At the HSE06-D3(BJ)//r2SCAN+rVV10 level, the reaction N-H* + MoCl5 → N-MoCl4* + HCl at a full inhibitor layer of benzoic acid (bound by PhCOOH + NH2* → C7H5O2* + NH3; 4.3 per nm²) on amorphous Si$_{3}$N$_{4}$ with 4.3×10¹⁴ cm⁻² NH$_{2}$ and 4.3×10¹⁴ cm⁻² NH (1.16 nm² supercell) (remark: not checked against measurements; its edge-sharing tetrahedra may be unusually reactive; one patch of a glass that a learned potential made; the slab has a lower form) shows a reaction energy from the separated reactants to the separated products of 1.58 eV.
At the RPBE//rev-vdW-DF2 level, the reaction MoF5* → MoF4* + F* on Si-terminated hexagonal MoSi2(10-11) (remark: this method puts whole depositions too far uphill; the surface itself rearranges) shows an energy change of the surface reaction, each species adsorbed on its own of -0.58 eV.
According to RPBE//rev-vdW-DF2, the reaction Ru(acac)(CO)* → Ru(acac)* + CO* on Ru(10-11) (acac: acetylacetonate) (remark: this method puts whole depositions too far uphill; close to its periodic image, so may depend on the cell's size) has an energy change of the surface reaction, each species adsorbed on its own of -0.01 eV.
At the optB88-vdW//rev-vdW-DF2 level, the CH$_{3}$N(CH$_{2}$)CCHN(CH$_{2}$)CH$_{2}$* → CH$_{3}$N(CH)CCHN(CH$_{2}$)CH$_{2}$* + H* step on the Ni-terminated δ-Ni$_{2}$Si(100) slab (axes b < a < c) (remark: not checked against measurements) shows an energy change of the surface reaction, each species adsorbed on its own of 0.31 eV.
According to rev-vdW-DF2, the reaction CH3OH* + Br* → CH3O* + HBr* on Mo(110) precovered with 5.3 Br per nm² (1.12 nm² cell) (remark: not checked against measurements; the layer rearranges into a higher form than its reference, and a lower one may exist) has an energy change of the surface reaction, each species adsorbed on its own of 0.75 eV.
At the r2SCAN+rVV10//rev-vdW-DF2 level, the reaction ring-C6* → chain-C6* on Si-terminated PtSi(011) (axes b < a < c) (chain-C6: a chain of bare carbon atoms, ring-C6: a ring of bare carbon atoms) (remark: not checked against measurements) shows an energy change of the surface reaction, each species adsorbed on its own of -1.16 eV.
At the rev-vdW-DF2 level, the reaction Ti(CH3CH(CH3)O)2(NH2)* → Ti(CH3CH(CH3)OH)(CH3CH(CH3)O)(NH)* on N/Ti-terminated TiN(100) (remark: this method puts whole depositions too far uphill) shows an energy change of the surface reaction, each species adsorbed on its own of 1.67 eV.
At the RPBE//r2SCAN+rVV10 level, the etch step *NbBr4 + *Br → NbBr5(g) (the Nb is an adatom, and takes Br from the terrace) on Nb(110) with 3.3×10¹⁴ Br/cm² on its terrace (1.23 nm² surface cell) (remark: not checked against measurements; its electronic state is in doubt) shows an energy change to the adsorbed product in its lowest-energy binding mode found of 0.35 eV and a ΔE$_{des}$ of the volatile product from its most stable adsorbed configuration located of 3.89 eV.
According to r2SCAN+rVV10//rev-vdW-DF2, the reaction Al(CH3CH(CH2)CH3)(acac)* → Al(acac)* + CH3CH(CH2)CH3* on Al/Sc-terminated Al3Sc(111) (acac: acetylacetonate) (remark: this method puts whole depositions too far uphill) has an energy change of the surface reaction, each species adsorbed on its own of 0.51 eV.
At the rev-vdW-DF2//r2SCAN+rVV10 level, the etch step *Zn + *OH + HBr(g) → *Zn-Br + H2O(g) (HBr turning OH into H2O) on hydroxylated wurtzite ZnO(0001), with 5.6 bridging OH per nm² (1.08 nm² cell) (remark: not checked against measurements; the polar slab has an unscreened field) shows a reaction energy from separated reactants to separated products of -1.16 eV, a reaction energy ΔE at the most favourable site found (isolated reactants to isolated products) of -1.38 eV and a reaction energy ΔE$_{r}$ (free reactants to adsorbed products, desorption excluded) of -2.20 eV.
At the optB88-vdW//r2SCAN+rVV10 level, the reaction O-H* + Si3H8 → O-SiH2(SiH3)* + SiH4 on a-SiO$_{2}$ with an OH site density of 4.1 sites/nm² (1.45 nm² supercell) (remark: not checked against measurements; one patch of a glass that a learned potential made; the slab has a lower form) shows an energy change of reaction from isolated reactants to adsorbed products of -1.45 eV, a reaction energy from the separated reactants to the separated products of -1.27 eV and an energy of desorption of the volatile product of 0.18 eV.
According to r2SCAN+rVV10//rev-vdW-DF2, the reaction BNB* → BN* + B* on Ir(211) (remark: not checked against measurements) has an energy change of the surface reaction, each species adsorbed on its own of -0.81 eV.
According to RPBE//rev-vdW-DF2, the surface reaction between Al(CH3)3* and RhCl3* giving Al(CH3)3Cl* and RhCl2* on rhodium (111) (remark: this method puts whole depositions too far uphill; a pose with a barely broken bond is lower) has an energy change of the surface reaction, each species adsorbed on its own of 0.54 eV.
According to r2SCAN+rVV10//rev-vdW-DF2, the reaction Al(CH3)(Cp)* → Al(Cp)* + CH3* on Al/Ir-terminated IrAl(110) (remark: this method puts whole depositions too far uphill) has an energy change of the surface reaction, each species adsorbed on its own of 0.64 eV.
At the HSE06-D3(BJ)//r2SCAN+rVV10 with a ωB97M-V cluster correction level, the etch step (*Si)GeCl3 + *Si-Cl → *Si-*Si + GeCl4(g), where the two that stay were already bonded before the step (GeCl4 leaving, with a neighbour's Cl; once the site has reacted with 2 Cl2; Ge in place of the reacting Si atom) on Si(100)-(2×1), with one Cl on each dimer atom (1.18 nm² cell) (remark: not checked against measurements; includes the strain of a crowded layer) shows an E$_{rxn}$ to the adsorbed product state of -0.23 eV.
At the RPBE//rev-vdW-DF2 level, CH$_{3}$NH(ads) → CH$_{3}$(ads) + NH(ads) on mixed-terminated (Al/Ni) NiAl(110) (remark: not checked against measurements) shows an energy change of the surface reaction, each species adsorbed on its own of 0.16 eV.
At the r2SCAN+rVV10//rev-vdW-DF2 level, the reaction CH3CHCH2* → CH3CHCH* + H* on Al-terminated Al3Ti(110) (remark: not checked against measurements) shows an energy change of the surface reaction, each species adsorbed on its own of 0.01 eV.
According to RPBE//r2SCAN+rVV10, the reaction N-AlMe(OiPr)* + N → N-Al(OiPr)(CH2)* + NH (hydrogen abstraction by a radical; following N-H* + AlMe2(OiPr) → N-AlMe(OiPr)* + CH4; the grafted Al is bonded to one N and one NH2 of the surface) on NH$_{2}$/H-terminated AlN(10$\bar{1}$0) (one NH$_{2}$ per surface Al, one H per surface N) (0.93 nm² supercell) (remark: not checked against measurements) has a reaction energy from separated reactants to separated products of 0.51 eV, an energy of reaction with all products still adsorbed, relative to the isolated reactants of 0.54 eV and a ΔE$_{des}$ (gaseous product) of -0.03 eV.
At the rev-vdW-DF2//r2SCAN+rVV10 level, the reaction H* + H* → H2(g) (recombinative desorption) at the two atoms of the upper terrace's last dimer (Ge-H and Ge-H) on otherwise clean, 2×1-reconstructed (001) face of silicon with rebonded steps of type SB (4.73 nm² surface cell) (remark: not checked against measurements; a structure isn't fully relaxed; the steps were kept buckled, though a level form with spins is lower in some methods) shows an energy of reaction to the separated products of 0.89 eV, a reaction energy ΔE before by-product desorption, products adsorbed of 0.84 eV and an energy required to desorb the gaseous product of 0.06 eV.
According to rev-vdW-DF2//r2SCAN+rVV10, the reaction SiH2(g) + H* → SiH3* (insertion in a surface bond) at a surface Ge atom on H-covered Ge(001)-2×1 (2.56 nm² cell) (remark: not checked against measurements; a structure isn't fully relaxed) has a reaction energy ΔE, separated reactants → product of -2.87 eV.
At the rev-vdW-DF2 level, the Al(CH$_{3}$)$_{3}$* fragmentation step giving Al(CH$_{3}$)$_{2}$* + CH$_{3}$* on an W(110) slab (remark: this method puts whole depositions too far uphill) shows an energy change of the surface reaction, each species adsorbed on its own of -0.66 eV.
At the RPBE//rev-vdW-DF2 level, the splitting of adsorbed SiIN(C(CH$_{3}$)(NCH$_{3}$))(CH$_{3}$) into surface-bound SiI and N,N'-dimethylacetamidinate fragments on the CoSi$_{2}$(111) face terminated by silicon (Me-amd: N,N'-dimethylacetamidinate) (remark: not checked against measurements) shows an energy change of the surface reaction, each species adsorbed on its own of -0.03 eV.
According to r2SCAN+rVV10, the reaction [C5H7O2]* + HfI4 → I* + [C5H7O2]HfI3* at a full inhibitor layer of acetylacetone (enol) (bound by Hacac → C5H7O2* + ½ H2; 2.7 per nm²) on bare Cu(111) (1.48 nm² cell) (remark: not checked against measurements; a product has no bond to the surface, and might desorb) has an energy change of reaction from isolated reactants to adsorbed products of -3.00 eV.
At the RPBE//rev-vdW-DF2 level, SiHN(C(CH$_{3}$)(NCH$_{3}$))(CH$_{3}$)* → Me-amd* + SiH* on the Ni/Si-terminated NiSi(111) surface (Me-amd: N,N'-dimethylacetamidinate) (remark: not checked against measurements; the surface itself rearranges) shows an energy change of the surface reaction, each species adsorbed on its own of -1.07 eV.